DFT results

When the reaction Zn* + F* + CH3COOH(g) → Zn(CH3COO)* + HF(g) at a top Zn atom (originally bonded to 5 F) on ZnF2 (110) (cell area 1.65 nm²) is calculated with r2SCAN+rVV10 (remark: not checked against measurements), the reaction energy ΔE for taking up the ligand is -0.71 eV.

When an N atom (bonded to 2 C and Si) of intact adsorbed SiH(NMe2)3 on clean monoclinic ZrO2(-111) surface (surface concentration Γ = 0.75 nm⁻²) is calculated with r2SCAN ΔSCF on r2SCAN+rVV10 geometries (remark: not checked against measurements), the chemical shift ΔE_b of the N 1s core level relative to N with 2 C and one Si as bonded neighbours in an isolated HSi(NMe2)3 molecule is -0.71 eV, the initial-state N 1s binding-energy shift vs. N bound to 2 C and Si in gas-phase tris(dimethylamino)silane (TDMAS) is 0.26 eV and the final-state effect in the N 1s core-level binding energy shift with respect to N coordinated to 2 C and Si in gas-phase 3DMAS is -0.97 eV.